Simulation summary

With GW (G0W0@PBEsol), we obtain for Al$_2$Ga$_3$As$_3$P$_2$ [Cm, monoclinic] (+0.75% shear, axes [001] and [010]) a computed band gap E$_g$ of 1.86 eV.
Calculations on ZnPdRhHf [I$\bar{4}$m2, tetragonal] (at the lattice parameters of HfRhNiZn) with DFT (PBEsol) yield a computed band gap E$_g$ of 0.00 eV.